Simulation summary

hexagonal K1 La2 S3 [P6_3/mmc]; r2SCAN+rVV10; shortest La–S distance 2.88 Å; shortest K–S distance 3.21 Å
Sc4Co3Pd [P4/mmm]; r²SCAN; shortest Sc–Co distance 2.73 Å; shortest Sc–Pd distance 2.79 Å